Relaxed structures from a DFT study of interstitial C at the ⟨100⟩ edge dislocation in Ta (Im-3m)

They can include metastable forms and reference structures, such as a clean host or a free molecule. Learned potentials proposed many of the starting structures, and made any amorphous part.

The defect in the dipole's cell (CTa408), relaxed in PBEsol with the first 202 atoms held:
409
Lattice="28.0768 0 0 0.112 27.8346 2.3206 0 0 9.2825" pbc="T T T"
Ta 1.74 1.215 2.318
Ta 12.309 1.242 2.318
Ta 5.327 1.472 2.318
Ta 8.729 1.502 2.318
Ta 14.313 3.249 2.318
Ta 27.883 3.274 2.318
Ta 3.347 3.497 2.319
Ta 10.697 3.538 2.317
Ta 7.019 3.828 2.317
Ta 16.106 5.436 2.319
Ta 19.435 5.353 2.319
Ta 22.764 5.365 2.319
Ta 26.097 5.458 2.318
Ta 1.37 5.593 2.318
Ta 12.763 5.572 2.317
Ta 4.778 5.749 2.321
Ta 9.258 5.774 2.313
Ta 17.836 7.697 2.318
Ta 21.106 7.659 2.319
Ta 24.381 7.711 2.319
Ta 14.589 7.81 2.318
Ta 27.636 7.831 2.318
Ta 2.739 8.019 2.319
Ta 11.427 8.005 2.315
Ta 5.71 8.284 2.317
Ta 8.484 8.375 2.315
Ta 19.503 10.005 2.319
Ta 22.727 10.01 2.32
Ta 16.317 10.117 2.317
Ta 25.921 10.127 2.32
Ta 0.963 10.323 2.319
Ta 13.211 10.316 2.317
Ta 4.005 10.595 2.318
Ta 10.188 10.617 2.316
Ta 7.082 10.804 2.316
Ta 2.404 12.882 2.318
Ta 11.787 12.89 2.317
Ta 5.515 13.109 2.318
Ta 8.672 13.114 2.316
Ta 3.933 15.4 2.317
Ta 10.266 15.406 2.318
Ta 7.101 15.495 2.317
Ta 5.497 17.825 2.317
Ta 8.721 17.83 2.318
Ta 7.118 20.176 2.318
Ta 5.461 22.47 2.318
Ta 8.789 22.482 2.318
Ta 7.131 24.783 2.318
Ta 5.442 27.041 2.318
Ta 8.841 27.06 2.318
Ta 3.553 1.359 4.638
Ta 10.469 1.425 4.638
Ta 7.043 1.525 4.638
Ta 1.551 3.376 4.639
Ta 12.562 3.352 4.638
Ta 5.207 3.688 4.639
Ta 8.789 3.801 4.638
Ta 21.1 5.344 4.639
Ta 17.769 5.387 4.64
Ta 24.431 5.407 4.639
Ta 14.436 5.5 4.639
Ta 27.765 5.52 4.638
Ta 11.097 5.629 4.637
Ta 3.053 5.663 4.64
Ta 6.778 5.936 4.645
Ta 16.206 7.748 4.639
Ta 19.47 7.666 4.639
Ta 22.744 7.674 4.64
Ta 26.014 7.767 4.639
Ta 1.161 7.909 4.639
Ta 12.992 7.902 4.637
Ta 4.266 8.111 4.638
Ta 9.918 8.076 4.635
Ta 7.119 8.6 4.637
Ta 17.903 10.046 4.639
Ta 21.115 9.994 4.641
Ta 24.33 10.056 4.641
Ta 14.75 10.207 4.638
Ta 27.495 10.216 4.64
Ta 2.487 10.444 4.639
Ta 11.692 10.442 4.636
Ta 5.509 10.768 4.638
Ta 8.679 10.779 4.637
Ta 0.867 12.76 4.639
Ta 13.315 12.758 4.638
Ta 3.943 13.016 4.638
Ta 10.246 13.026 4.637
Ta 7.096 13.143 4.637
Ta 5.514 15.464 4.637
Ta 8.687 15.472 4.638
Ta 3.894 17.779 4.637
Ta 7.109 17.841 4.638
Ta 10.322 17.789 4.639
Ta 5.48 20.161 4.638
Ta 8.754 20.169 4.639
Ta 7.124 22.491 4.639
Ta 5.441 24.76 4.639
Ta 8.823 24.775 4.639
Ta 3.726 26.98 4.638
Ta 10.546 27.007 4.639
Ta 7.143 27.07 4.639
Ta 1.74 1.215 6.959
Ta 12.309 1.242 6.959
Ta 5.327 1.472 6.959
Ta 8.729 1.501 6.959
Ta 14.313 3.249 6.96
Ta 27.883 3.274 6.959
Ta 3.347 3.497 6.96
Ta 10.697 3.538 6.958
Ta 7.019 3.828 6.959
Ta 16.106 5.436 6.96
Ta 19.435 5.353 6.96
Ta 22.764 5.365 6.96
Ta 26.097 5.458 6.959
Ta 1.37 5.593 6.959
Ta 12.763 5.572 6.958
Ta 4.778 5.749 6.962
Ta 9.258 5.774 6.954
Ta 17.836 7.697 6.96
Ta 21.106 7.659 6.961
Ta 24.381 7.711 6.96
Ta 14.589 7.81 6.959
Ta 27.636 7.831 6.959
Ta 2.739 8.019 6.96
Ta 11.427 8.005 6.956
Ta 5.71 8.284 6.958
Ta 8.484 8.375 6.956
Ta 19.503 10.005 6.96
Ta 22.727 10.01 6.962
Ta 16.317 10.117 6.959
Ta 25.921 10.127 6.961
Ta 0.963 10.323 6.96
Ta 13.211 10.316 6.958
Ta 4.005 10.595 6.959
Ta 10.188 10.617 6.957
Ta 7.082 10.804 6.958
Ta 2.404 12.882 6.959
Ta 11.787 12.89 6.958
Ta 5.515 13.109 6.959
Ta 8.672 13.114 6.957
Ta 3.933 15.4 6.958
Ta 10.266 15.406 6.959
Ta 7.101 15.495 6.958
Ta 5.497 17.825 6.958
Ta 8.721 17.83 6.959
Ta 7.118 20.176 6.959
Ta 5.461 22.47 6.96
Ta 8.789 22.482 6.959
Ta 7.131 24.783 6.959
Ta 5.442 27.041 6.959
Ta 8.841 27.06 6.96
Ta 3.553 1.359 9.279
Ta 10.469 1.425 9.279
Ta 7.043 1.525 9.279
Ta 1.551 3.376 9.28
Ta 12.562 3.352 9.279
Ta 5.206 3.688 9.28
Ta 8.789 3.801 9.279
Ta 21.1 5.343 9.28
Ta 17.769 5.387 9.281
Ta 24.431 5.407 9.279
Ta 14.436 5.5 9.28
Ta 27.765 5.52 9.279
Ta 11.097 5.629 9.277
Ta 3.053 5.663 9.281
Ta 6.778 5.936 9.285
Ta 16.206 7.748 9.28
Ta 19.47 7.666 9.28
Ta 22.744 7.674 9.281
Ta 26.014 7.767 9.28
Ta 1.161 7.909 9.28
Ta 12.992 7.902 9.277
Ta 4.266 8.111 9.279
Ta 9.918 8.076 9.276
Ta 7.119 8.6 9.277
Ta 17.903 10.046 9.279
Ta 21.115 9.994 9.281
Ta 24.33 10.056 9.282
Ta 14.75 10.207 9.279
Ta 27.495 10.216 9.28
Ta 2.487 10.444 9.28
Ta 11.692 10.442 9.277
Ta 5.509 10.768 9.279
Ta 8.679 10.779 9.277
Ta 0.867 12.76 9.28
Ta 13.315 12.758 9.279
Ta 3.943 13.016 9.279
Ta 10.246 13.026 9.278
Ta 7.096 13.143 9.278
Ta 5.514 15.464 9.278
Ta 8.687 15.472 9.279
Ta 3.894 17.779 9.278
Ta 7.109 17.841 9.278
Ta 10.322 17.789 9.28
Ta 5.48 20.161 9.279
Ta 8.754 20.169 9.28
Ta 7.125 22.491 9.279
Ta 5.441 24.76 9.28
Ta 8.823 24.775 9.28
Ta 3.726 26.98 9.279
Ta 10.546 27.007 9.279
Ta 7.143 27.07 9.279
Ta 19.386 0.779 2.318
Ta 22.787 0.787 2.318
Ta 15.945 0.926 2.317
Ta 26.228 0.944 2.317
Ta 21.094 3.05 2.321
Ta 17.718 3.105 2.317
Ta 24.47 3.122 2.317
Ta 21.122 12.331 2.32
Ta 17.954 12.426 2.318
Ta 24.295 12.431 2.32
Ta 14.852 12.64 2.318
Ta 27.406 12.641 2.319
Ta 19.548 14.703 2.32
Ta 22.713 14.704 2.319
Ta 16.438 14.95 2.319
Ta 25.828 14.951 2.32
Ta 0.823 15.196 2.319
Ta 13.375 15.201 2.318
Ta 21.14 17.006 2.32
Ta 18.04 17.222 2.319
Ta 24.235 17.226 2.319
Ta 15.023 17.523 2.319
Ta 27.261 17.518 2.319
Ta 2.302 17.71 2.318
Ta 11.912 17.719 2.318
Ta 19.744 19.489 2.321
Ta 22.537 19.507 2.319
Ta 16.81 19.83 2.32
Ta 25.487 19.824 2.319
Ta 0.589 20.008 2.319
Ta 13.642 20.021 2.319
Ta 3.843 20.123 2.318
Ta 10.39 20.136 2.318
Ta 18.942 22.084 2.323
Ta 23.397 22.084 2.318
Ta 26.86 22.243 2.319
Ta 15.461 22.259 2.32
Ta 2.13 22.379 2.32
Ta 12.119 22.394 2.318
Ta 21.178 24.008 2.319
Ta 17.501 24.32 2.319
Ta 24.848 24.318 2.319
Ta 0.342 24.561 2.319
Ta 13.911 24.583 2.318
Ta 3.758 24.715 2.318
Ta 10.509 24.732 2.318
Ta 19.501 26.34 2.319
Ta 22.878 26.344 2.319
Ta 15.895 26.608 2.319
Ta 26.47 26.609 2.319
Ta 1.983 26.883 2.318
Ta 12.272 26.92 2.317
Ta 17.678 0.842 4.639
Ta 21.086 0.76 4.639
Ta 24.495 0.853 4.639
Ta 14.152 1.067 4.639
Ta 28.01 1.074 4.639
Ta 19.402 3.066 4.639
Ta 22.786 3.075 4.639
Ta 16.023 3.168 4.639
Ta 26.164 3.185 4.638
Ta 19.536 12.362 4.641
Ta 22.711 12.364 4.642
Ta 16.392 12.519 4.639
Ta 25.862 12.523 4.64
Ta 21.13 14.679 4.642
Ta 17.974 14.805 4.642
Ta 24.29 14.805 4.642
Ta 14.908 15.079 4.639
Ta 27.363 15.078 4.64
Ta 2.368 15.31 4.638
Ta 11.831 15.317 4.639
Ta 19.538 17.031 4.645
Ta 22.739 17.03 4.645
Ta 16.542 17.399 4.645
Ta 25.739 17.397 4.643
Ta 0.731 17.623 4.639
Ta 13.481 17.631 4.64
Ta 21.144 19.123 4.589
Ta 23.954 19.753 4.648
Ta 15.247 19.939 4.641
Ta 27.057 19.93 4.641
Ta 2.212 20.07 4.64
Ta 12.019 20.084 4.64
Ta 17.138 22.203 4.631
Ta 25.185 22.186 4.631
Ta 0.459 22.316 4.641
Ta 13.788 22.332 4.639
Ta 3.794 22.428 4.64
Ta 10.456 22.446 4.638
Ta 19.403 24.082 4.623
Ta 22.954 24.083 4.624
Ta 15.655 24.483 4.637
Ta 26.676 24.464 4.637
Ta 2.06 24.649 4.639
Ta 12.201 24.669 4.639
Ta 17.732 26.435 4.635
Ta 24.646 26.443 4.636
Ta 0.205 26.758 4.637
Ta 14.056 26.781 4.636
Ta 18.34 19.756 4.653
Ta 21.19 26.309 4.652
Ta 21.175 21.791 4.787
Ta 19.386 0.779 6.96
Ta 22.788 0.787 6.96
Ta 15.945 0.926 6.961
Ta 26.228 0.944 6.961
Ta 21.094 3.05 6.958
Ta 17.719 3.105 6.96
Ta 24.47 3.122 6.96
Ta 21.123 12.335 6.961
Ta 17.955 12.428 6.96
Ta 24.294 12.432 6.961
Ta 14.852 12.64 6.959
Ta 27.406 12.641 6.96
Ta 19.551 14.718 6.961
Ta 22.711 14.719 6.96
Ta 16.438 14.952 6.96
Ta 25.829 14.952 6.961
Ta 0.823 15.196 6.96
Ta 13.374 15.201 6.96
Ta 21.139 17.029 6.961
Ta 18.05 17.238 6.961
Ta 24.23 17.235 6.96
Ta 15.025 17.527 6.961
Ta 27.26 17.522 6.96
Ta 2.301 17.709 6.959
Ta 11.912 17.719 6.96
Ta 19.825 19.597 6.963
Ta 22.477 19.594 6.96
Ta 16.812 19.828 6.962
Ta 25.488 19.82 6.96
Ta 0.589 20.011 6.961
Ta 13.641 20.023 6.96
Ta 3.843 20.123 6.959
Ta 10.39 20.136 6.959
C 21.165 21.611 6.961
Ta 18.89 22.096 6.962
Ta 23.44 22.086 6.961
Ta 26.848 22.249 6.961
Ta 15.473 22.265 6.961
Ta 2.131 22.38 6.96
Ta 12.119 22.396 6.96
Ta 21.178 23.978 6.961
Ta 24.87 24.346 6.959
Ta 17.474 24.354 6.961
Ta 0.339 24.563 6.96
Ta 13.915 24.586 6.96
Ta 3.757 24.715 6.96
Ta 10.51 24.732 6.96
Ta 19.477 26.356 6.959
Ta 22.9 26.359 6.96
Ta 15.892 26.616 6.96
Ta 26.471 26.615 6.96
Ta 1.983 26.883 6.959
Ta 12.271 26.92 6.959
Ta 21.172 21.792 9.135
Ta 17.678 0.835 9.28
Ta 21.087 0.766 9.281
Ta 24.495 0.847 9.281
Ta 14.155 1.065 9.28
Ta 28.007 1.073 9.28
Ta 19.405 3.06 9.281
Ta 22.784 3.069 9.28
Ta 16.023 3.168 9.28
Ta 26.165 3.186 9.28
Ta 19.536 12.362 9.28
Ta 22.711 12.364 9.282
Ta 16.392 12.519 9.279
Ta 25.863 12.523 9.281
Ta 21.13 14.679 9.28
Ta 17.974 14.806 9.279
Ta 24.291 14.805 9.279
Ta 14.908 15.079 9.28
Ta 27.363 15.078 9.282
Ta 2.368 15.31 9.279
Ta 11.831 15.317 9.28
Ta 19.538 17.032 9.276
Ta 22.739 17.029 9.276
Ta 16.542 17.4 9.277
Ta 25.739 17.396 9.277
Ta 0.731 17.623 9.281
Ta 13.48 17.631 9.28
Ta 21.144 19.124 9.333
Ta 18.341 19.758 9.271
Ta 23.954 19.752 9.273
Ta 15.247 19.94 9.28
Ta 27.057 19.929 9.28
Ta 2.213 20.07 9.28
Ta 12.019 20.085 9.279
Ta 17.138 22.203 9.292
Ta 25.185 22.186 9.289
Ta 0.46 22.316 9.281
Ta 13.789 22.332 9.28
Ta 3.793 22.428 9.281
Ta 10.456 22.446 9.279
Ta 19.401 24.082 9.298
Ta 22.954 24.084 9.297
Ta 15.655 24.483 9.283
Ta 26.677 24.464 9.282
Ta 2.06 24.649 9.281
Ta 12.201 24.669 9.28
Ta 21.189 26.308 9.267
Ta 17.732 26.435 9.285
Ta 24.646 26.443 9.284
Ta 0.206 26.758 9.282
Ta 14.057 26.781 9.282

The defect in the dipole's cell (CTa408), relaxed in PBEsol with the first 196 atoms held:
409
Lattice="28.0768 0 0 0.112 27.8346 2.3206 0 0 9.2825" pbc="T T T"
Ta 12.309 1.242 2.318
Ta 5.327 1.472 2.318
Ta 8.729 1.502 2.318
Ta 14.313 3.249 2.318
Ta 3.347 3.497 2.319
Ta 10.697 3.538 2.317
Ta 7.019 3.828 2.317
Ta 16.106 5.436 2.319
Ta 19.435 5.353 2.319
Ta 26.097 5.458 2.318
Ta 1.37 5.593 2.318
Ta 12.763 5.572 2.317
Ta 4.778 5.749 2.321
Ta 9.258 5.774 2.313
Ta 17.836 7.697 2.318
Ta 21.106 7.659 2.319
Ta 24.381 7.711 2.319
Ta 14.589 7.81 2.318
Ta 27.636 7.831 2.318
Ta 2.739 8.019 2.319
Ta 11.427 8.005 2.315
Ta 5.71 8.284 2.317
Ta 8.484 8.375 2.315
Ta 19.503 10.005 2.319
Ta 22.727 10.01 2.32
Ta 16.317 10.117 2.317
Ta 25.921 10.127 2.32
Ta 0.963 10.323 2.319
Ta 13.211 10.316 2.317
Ta 4.005 10.595 2.318
Ta 10.188 10.617 2.316
Ta 7.082 10.804 2.316
Ta 14.852 12.637 2.318
Ta 2.404 12.882 2.318
Ta 11.787 12.89 2.317
Ta 5.515 13.109 2.318
Ta 8.672 13.114 2.316
Ta 13.373 15.198 2.319
Ta 10.266 15.406 2.318
Ta 7.101 15.495 2.317
Ta 11.908 17.718 2.32
Ta 8.721 17.83 2.318
Ta 10.388 20.138 2.319
Ta 7.118 20.176 2.318
Ta 8.789 22.482 2.318
Ta 10.51 24.734 2.319
Ta 7.131 24.783 2.318
Ta 12.273 26.921 2.318
Ta 5.442 27.041 2.318
Ta 8.841 27.06 2.318
Ta 10.469 1.425 4.638
Ta 7.043 1.525 4.638
Ta 16.023 3.164 4.639
Ta 12.562 3.352 4.638
Ta 5.207 3.688 4.639
Ta 8.789 3.801 4.638
Ta 21.1 5.344 4.639
Ta 17.769 5.387 4.64
Ta 14.436 5.5 4.639
Ta 27.765 5.52 4.638
Ta 11.097 5.629 4.637
Ta 3.053 5.663 4.64
Ta 6.778 5.936 4.645
Ta 16.206 7.748 4.639
Ta 19.47 7.666 4.639
Ta 22.744 7.674 4.64
Ta 26.014 7.767 4.639
Ta 1.161 7.909 4.639
Ta 12.992 7.902 4.637
Ta 4.266 8.111 4.638
Ta 9.918 8.076 4.635
Ta 7.119 8.6 4.637
Ta 17.903 10.046 4.639
Ta 21.115 9.994 4.641
Ta 24.33 10.056 4.641
Ta 14.75 10.207 4.638
Ta 27.495 10.216 4.64
Ta 2.487 10.444 4.639
Ta 11.692 10.442 4.636
Ta 5.509 10.768 4.638
Ta 8.679 10.779 4.637
Ta 16.396 12.52 4.639
Ta 13.315 12.758 4.638
Ta 3.943 13.016 4.638
Ta 10.246 13.026 4.637
Ta 7.096 13.143 4.637
Ta 11.829 15.316 4.639
Ta 5.514 15.464 4.637
Ta 8.687 15.472 4.638
Ta 7.109 17.841 4.638
Ta 10.322 17.789 4.639
Ta 12.018 20.087 4.639
Ta 8.754 20.169 4.639
Ta 10.455 22.448 4.638
Ta 7.124 22.491 4.639
Ta 8.823 24.775 4.639
Ta 10.546 27.007 4.639
Ta 7.143 27.07 4.639
Ta 12.309 1.242 6.959
Ta 5.327 1.472 6.959
Ta 8.729 1.501 6.959
Ta 14.313 3.249 6.96
Ta 3.347 3.497 6.96
Ta 10.697 3.538 6.958
Ta 7.019 3.828 6.959
Ta 16.106 5.436 6.96
Ta 19.435 5.353 6.96
Ta 26.097 5.458 6.959
Ta 1.37 5.593 6.959
Ta 12.763 5.572 6.958
Ta 4.778 5.749 6.962
Ta 9.258 5.774 6.954
Ta 17.836 7.697 6.96
Ta 21.106 7.659 6.961
Ta 24.381 7.711 6.96
Ta 14.589 7.81 6.959
Ta 27.636 7.831 6.959
Ta 2.739 8.019 6.96
Ta 11.427 8.005 6.956
Ta 5.71 8.284 6.958
Ta 8.484 8.375 6.956
Ta 19.503 10.005 6.96
Ta 22.727 10.01 6.962
Ta 16.317 10.117 6.959
Ta 25.921 10.127 6.961
Ta 0.963 10.323 6.96
Ta 13.211 10.316 6.958
Ta 4.005 10.595 6.959
Ta 10.188 10.617 6.957
Ta 7.082 10.804 6.958
Ta 14.852 12.637 6.959
Ta 2.404 12.882 6.959
Ta 11.787 12.89 6.958
Ta 5.515 13.109 6.959
Ta 8.672 13.114 6.957
Ta 13.373 15.198 6.96
Ta 10.266 15.406 6.959
Ta 7.101 15.495 6.958
Ta 11.908 17.718 6.961
Ta 8.721 17.83 6.959
Ta 10.388 20.138 6.96
Ta 7.118 20.176 6.959
Ta 8.789 22.482 6.959
Ta 10.51 24.734 6.96
Ta 7.131 24.783 6.959
Ta 12.273 26.921 6.959
Ta 5.442 27.041 6.959
Ta 8.841 27.06 6.96
Ta 10.469 1.425 9.279
Ta 7.043 1.525 9.279
Ta 16.023 3.164 9.28
Ta 12.562 3.352 9.279
Ta 5.206 3.688 9.28
Ta 8.789 3.801 9.279
Ta 21.1 5.343 9.28
Ta 17.769 5.387 9.281
Ta 14.436 5.5 9.28
Ta 27.765 5.52 9.279
Ta 11.097 5.629 9.277
Ta 3.053 5.663 9.281
Ta 6.778 5.936 9.285
Ta 16.206 7.748 9.28
Ta 19.47 7.666 9.28
Ta 22.744 7.674 9.281
Ta 26.014 7.767 9.28
Ta 1.161 7.909 9.28
Ta 12.992 7.902 9.277
Ta 4.266 8.111 9.279
Ta 9.918 8.076 9.276
Ta 7.119 8.6 9.277
Ta 17.903 10.046 9.279
Ta 21.115 9.994 9.281
Ta 24.33 10.056 9.282
Ta 14.75 10.207 9.279
Ta 27.495 10.216 9.28
Ta 2.487 10.444 9.28
Ta 11.692 10.442 9.277
Ta 5.509 10.768 9.279
Ta 8.679 10.779 9.277
Ta 16.395 12.52 9.279
Ta 13.315 12.758 9.279
Ta 3.943 13.016 9.279
Ta 10.246 13.026 9.278
Ta 7.096 13.143 9.278
Ta 11.829 15.316 9.28
Ta 5.514 15.464 9.278
Ta 8.687 15.472 9.279
Ta 7.109 17.841 9.278
Ta 10.322 17.789 9.28
Ta 12.018 20.087 9.28
Ta 8.754 20.169 9.28
Ta 10.455 22.448 9.279
Ta 7.125 22.491 9.279
Ta 8.823 24.775 9.28
Ta 10.546 27.007 9.279
Ta 7.143 27.07 9.279
Ta 19.382 0.78 2.318
Ta 22.781 0.801 2.32
Ta 15.947 0.917 2.319
Ta 26.238 0.967 2.319
Ta 1.748 1.225 2.318
Ta 17.715 3.103 2.318
Ta 21.089 3.054 2.319
Ta 24.47 3.129 2.318
Ta 27.881 3.275 2.318
Ta 22.763 5.366 2.319
Ta 21.126 12.332 2.317
Ta 17.956 12.423 2.317
Ta 24.296 12.435 2.32
Ta 27.405 12.645 2.319
Ta 19.55 14.701 2.318
Ta 22.714 14.718 2.314
Ta 16.432 14.939 2.317
Ta 25.82 14.964 2.318
Ta 0.815 15.198 2.318
Ta 3.93 15.399 2.317
Ta 21.13 17.003 2.308
Ta 18.023 17.202 2.313
Ta 24.206 17.249 2.316
Ta 15.005 17.516 2.32
Ta 27.246 17.524 2.322
Ta 2.3 17.707 2.315
Ta 5.498 17.822 2.316
Ta 19.71 19.451 2.345
Ta 22.472 19.517 2.289
Ta 16.788 19.824 2.32
Ta 25.478 19.833 2.328
Ta 0.593 20.002 2.313
Ta 13.634 20.026 2.321
Ta 3.849 20.118 2.316
Ta 18.975 22.056 2.265
Ta 15.465 22.266 2.324
Ta 26.894 22.253 2.288
Ta 2.139 22.377 2.317
Ta 12.119 22.4 2.319
Ta 5.463 22.468 2.317
Ta 21.207 24.019 2.313
Ta 17.53 24.297 2.316
Ta 24.889 24.347 2.331
Ta 0.368 24.578 2.31
Ta 13.915 24.586 2.321
Ta 3.765 24.716 2.316
Ta 19.492 26.337 2.313
Ta 22.901 26.36 2.335
Ta 15.914 26.594 2.318
Ta 26.488 26.628 2.313
Ta 1.998 26.892 2.314
Ta 23.446 22.057 2.414
Ta 17.677 0.832 4.641
Ta 21.082 0.765 4.642
Ta 24.495 0.858 4.638
Ta 14.16 1.058 4.639
Ta 28.016 1.084 4.642
Ta 3.557 1.364 4.64
Ta 19.4 3.062 4.641
Ta 22.782 3.075 4.637
Ta 26.163 3.192 4.641
Ta 1.551 3.377 4.639
Ta 24.431 5.409 4.64
Ta 19.537 12.353 4.64
Ta 22.714 12.364 4.641
Ta 25.862 12.528 4.64
Ta 0.865 12.765 4.639
Ta 21.131 14.663 4.641
Ta 17.968 14.788 4.641
Ta 24.286 14.816 4.64
Ta 14.905 15.076 4.639
Ta 27.35 15.089 4.639
Ta 2.361 15.311 4.639
Ta 19.519 16.994 4.641
Ta 22.716 17.023 4.64
Ta 16.52 17.387 4.641
Ta 25.713 17.427 4.639
Ta 0.721 17.624 4.639
Ta 13.471 17.628 4.64
Ta 3.892 17.775 4.637
Ta 21.088 19.081 4.642
Ta 18.292 19.73 4.642
Ta 23.879 19.85 4.639
Ta 15.234 19.941 4.641
Ta 27.093 19.917 4.639
Ta 2.221 20.065 4.639
Ta 5.48 20.157 4.638
Ta 21.098 21.746 4.639
C 23.245 21.956 4.638
Ta 17.173 22.199 4.64
Ta 25.39 22.219 4.638
Ta 0.478 22.323 4.64
Ta 13.793 22.339 4.639
Ta 3.799 22.426 4.639
Ta 19.412 24.065 4.639
Ta 22.983 24.129 4.639
Ta 15.687 24.471 4.64
Ta 26.752 24.541 4.639
Ta 2.079 24.656 4.639
Ta 12.204 24.671 4.639
Ta 5.443 24.76 4.639
Ta 21.168 26.321 4.64
Ta 17.748 26.424 4.639
Ta 24.682 26.498 4.64
Ta 0.233 26.784 4.639
Ta 14.068 26.773 4.638
Ta 3.733 26.983 4.638
Ta 19.711 19.453 6.94
Ta 25.48 19.833 6.95
Ta 23.45 22.057 6.862
Ta 24.891 24.348 6.946
Ta 22.9 26.36 6.944
Ta 19.382 0.779 6.96
Ta 22.783 0.791 6.961
Ta 15.95 0.916 6.96
Ta 26.235 0.951 6.96
Ta 1.742 1.221 6.959
Ta 17.714 3.102 6.959
Ta 21.093 3.051 6.96
Ta 24.465 3.119 6.96
Ta 27.882 3.276 6.96
Ta 22.763 5.364 6.96
Ta 21.126 12.333 6.964
Ta 17.956 12.423 6.962
Ta 24.296 12.435 6.961
Ta 27.405 12.644 6.96
Ta 19.55 14.702 6.964
Ta 22.715 14.719 6.965
Ta 16.432 14.939 6.963
Ta 25.82 14.964 6.962
Ta 0.815 15.198 6.96
Ta 3.93 15.399 6.957
Ta 21.13 17.003 6.973
Ta 18.023 17.202 6.968
Ta 24.206 17.249 6.963
Ta 15.005 17.517 6.961
Ta 27.246 17.523 6.957
Ta 2.3 17.706 6.961
Ta 5.498 17.822 6.958
Ta 22.473 19.518 6.992
Ta 16.788 19.824 6.964
Ta 0.593 20.002 6.966
Ta 13.634 20.026 6.959
Ta 3.849 20.118 6.96
Ta 18.973 22.057 7.02
Ta 15.465 22.266 6.955
Ta 26.893 22.254 6.991
Ta 2.139 22.377 6.963
Ta 12.119 22.4 6.958
Ta 5.463 22.468 6.96
Ta 21.207 24.019 6.967
Ta 17.53 24.298 6.964
Ta 0.368 24.578 6.969
Ta 13.915 24.586 6.957
Ta 3.765 24.716 6.962
Ta 19.492 26.337 6.966
Ta 15.914 26.594 6.961
Ta 26.489 26.628 6.966
Ta 1.997 26.892 6.964
Ta 17.677 0.832 9.279
Ta 21.082 0.765 9.278
Ta 24.495 0.858 9.283
Ta 14.16 1.058 9.281
Ta 28.015 1.084 9.278
Ta 3.558 1.363 9.279
Ta 19.401 3.062 9.28
Ta 22.782 3.074 9.282
Ta 26.163 3.192 9.278
Ta 1.551 3.377 9.28
Ta 24.431 5.409 9.279
Ta 19.538 12.36 9.281
Ta 22.715 12.369 9.282
Ta 25.861 12.529 9.281
Ta 0.867 12.763 9.28
Ta 21.134 14.684 9.281
Ta 17.975 14.801 9.282
Ta 24.285 14.822 9.281
Ta 14.902 15.071 9.28
Ta 27.353 15.083 9.281
Ta 2.364 15.31 9.28
Ta 19.535 17.047 9.281
Ta 22.707 17.077 9.281
Ta 16.518 17.382 9.282
Ta 25.725 17.406 9.28
Ta 0.723 17.622 9.28
Ta 13.469 17.627 9.281
Ta 3.894 17.776 9.278
Ta 21.054 19.246 9.282
Ta 18.279 19.737 9.283
Ta 23.937 19.757 9.28
Ta 15.221 19.931 9.282
Ta 27.053 19.931 9.28
Ta 2.215 20.061 9.28
Ta 5.482 20.157 9.278
Ta 21.469 21.9 9.274
Ta 17.116 22.209 9.282
Ta 25.176 22.183 9.28
Ta 0.471 22.316 9.281
Ta 13.786 22.336 9.28
Ta 3.798 22.426 9.28
Ta 19.455 24.051 9.281
Ta 23.03 24.13 9.281
Ta 15.653 24.487 9.281
Ta 26.671 24.468 9.28
Ta 2.072 24.653 9.281
Ta 12.202 24.67 9.28
Ta 5.448 24.761 9.28
Ta 21.195 26.315 9.281
Ta 17.749 26.412 9.281
Ta 24.659 26.468 9.281
Ta 0.217 26.763 9.28
Ta 14.061 26.777 9.28
Ta 3.732 26.983 9.28
